First-principles data

With DD-r2SCANH with spin-orbit coupling, we obtain for Cu2CdSiSe4 [I-42m, tetragonal] a DD-r2SCANH minimum direct gap minus fundamental gap of 0.00 eV.

With r2SCANh, we obtain for Cu6Cd6Al5GeS18 [Pm, monoclinic] a formation enthalpy of -0.85 eV atom⁻¹.

Calculations on Ca2AuBi [P2_1/m, monoclinic] with HSE yield a computed smallest direct gap of 1.12 eV.

Calculations on La3NbO7 [Cmcm, orthorhombic] with r²SCAN yield a density of 6.27 g/cm³, an energy above the lowest-energy combination of other phases of -33 meV/atom and an atomisation energy per atom of 7.04 eV atom⁻¹.

With r²SCAN, we obtain for MnNi12Ga2Sb [I4/mmm, tetragonal] a maximum local magnetic moment of 3.61 μ_B, a magnetization of 0.50 T, a spin polarization ratio at the Fermi energy (absolute value) of 45 % and a ferromagnetic stabilization energy relative to the lowest competing magnetic order of 265 meV per magnetic atom.

Calculations on a (110)-oriented Hf5Pt2In4 surface [Pnma, orthorhombic] with r²SCAN yield a workfunction of 4.07 eV.

Calculations on CsLaTi2O6 [P4/mmm, tetragonal] with HSE yield a computed smallest direct gap of 3.89 eV.

Calculations on LiCa2AlSi2 [Pmc2_1, orthorhombic] with r²SCAN yield a magnetic moment per atom of 0.00 μB/atom.

Calculations on Hf2ZrGeO8 [I-42m, tetragonal] with G0W0@r2SCAN yield a computed direct–fundamental quasiparticle gap difference (G₀W₀, electron–hole interaction neglected) of 0.06 eV.

Calculations on CsTi9AlSn2Bi4 [P-6m2, hexagonal] with a learned potential, on a structure that the potential relaxed and DFT didn't yield a V_MLIP (MLIP-relaxed geometry, not DFT-relaxed) of 23.57 Å³/atom, a MLFF formation energy E_form of the MLFF-optimised structure without DFT re-optimisation of -0.310 eV atom⁻¹ and an energy relative to competing phases from a machine-learning potential, on a geometry optimized with the potential but not with DFT of 59 meV/atom.

Measurements on Al2O3 (phase not stated) find a density of 3.96 g/cm³ (whiskers). Calculations on bixbyite alumina [Ia-3, cubic] with BEEF-vdW yield a density of 3.73 g/cm³ and an energy above the lowest-energy combination of other phases of 35 meV/atom.

With r²SCAN, we obtain for a (10-13)-oriented ZnAl2 surface [P-3m1, trigonal] an E_surf of 0.89 J m⁻².

Calculations on TcB6O12 [P-1, triclinic] with r2SCAN+rVV10 yield a cell volume per atom of 10.1 Å³/atom.

With r2SCAN+rVV10, we obtain for LiThSnP3 [P-3m1] (elements: metals) a formation energy of the most stable exchange antisite pair of 2.13 eV.

Calculations on BaPtGe [P-6m2] with r²SCAN yield a maximum local magnetic moment of 0.04 μ_B, a magnetization of 0.03 T and a spin polarization ratio at the Fermi energy (absolute value) of 20 %.

Calculations on a (001)-oriented Ta7Ni18Pd3 surface [P2_1/m, monoclinic] with RPBE yield a ΔE_C (RPBE) of 3.57 eV, a ΔE_O (RPBE) of -0.57 eV and a difference in energy of adsorption (C minus O) at the GGA-RPBE level of 4.14 eV.

Calculations on Sr2Ag3Se4 [P-3m1] with r²SCAN yield a formation enthalpy of -1.04 eV atom⁻¹.

Calculations on BaMn3Co8Sn3As2 [P4/mmm, tetragonal] with r²SCAN yield a shear modulus of 61 GPa and a Young's modulus of 154 GPa.

With r²SCAN, we obtain for the neutral point defect Vac_O in quadruple perovskite LaCu3V4O12 (O-rich) a defect formation enthalpy ΔH_f of 3.84 eV.

Calculations on GeTaMoO6 [P4_2nm, tetragonal] with r2SCAN+U+rVV10 yield a formation enthalpy of -2.44 eV atom⁻¹.

Calculations on a neutral N vacancy in MnSiN2 [Pna21] with r2SCAN with the RPA's correction yield a RPA-corrected nitrogen vacancy formation energy of 4.44 eV.

With HSE, we obtain for ThAgSbO [P4/nmm, tetragonal] a computed band gap of 0.18 eV.

Calculations on CaMgW2O8 [P2_1/c, monoclinic] with an estimate of Ce³⁺'s light (r2SCAN+U ΔSCF and a learned potential's force constants, scaled to measurement) yield an estimated Ce³⁺ 5d→4f emission energy of 2.79 eV.

With r²SCAN, we obtain for Ta4NiSi [P4/mcc] a density of 14.23 g/cm³, an atomisation energy per atom of 7.30 eV atom⁻¹ and an electronic DOS g(E_F) of 0.692 per eV per atom.

With HSE06+D3, we obtain for AgCuI2 [I-42d, tetragonal] a computed smallest direct gap of 2.46 eV, a bandgap calculated with spin–orbit coupling (SOC) of 2.22 eV, a density of 5.91 g/cm³ and an energy above the lowest-energy combination of other phases of 11 meV/atom.

Measurements on SiC (R3m) find a band gap of 3.05 eV (15R, indirect, exciton gap). Calculations on 15R-SiC [R3m] with mBJ yield a computed mBJ band gap of 2.87 eV.

Calculations on Ba3Pt2 [R-3, rhombohedral] with r2SCAN+rVV10 yield a density of 8.08 g/cm³, an energy above the lowest-energy combination of other phases of -1 meV/atom, an atomisation energy per atom of 4.53 eV atom⁻¹ and an electronic DOS g(E_F) of 0.48 per eV per atom.

With r²SCAN, we obtain for V12Al3C8 [P6_3/mcm, hexagonal] a density of 5.28 g/cm³, an energy above the lowest-energy combination of other phases of -12 meV/atom, an atomisation energy per atom of 6.19 eV atom⁻¹ and an electronic DOS g(E_F) of 0.45 per eV per atom.

With DD-r2SCANH, we obtain for NaSmS2 [R-3m] (remark: 4f levels left out) a computed band gap of 3.72 eV.

With r²SCAN, we obtain for Ba10Ag9Te15 [Cm, monoclinic] a cell volume per atom of 35.8 Å³/atom.

With r²SCAN, we obtain for MgNi [P4/nmm] (remark: the magnetic order is undecided) a maximum local magnetic moment of 0.55 μ_B, a magnetization of 0.00 T, a spin polarization ratio at the Fermi energy (absolute value) of 0.00 % and a ferromagnetic stabilization energy relative to the lowest competing magnetic order of -3.9 meV per magnetic atom.

With r²SCAN, we obtain for SrLaScHfO6 [Pc] a formation enthalpy of -3.73 eV atom⁻¹.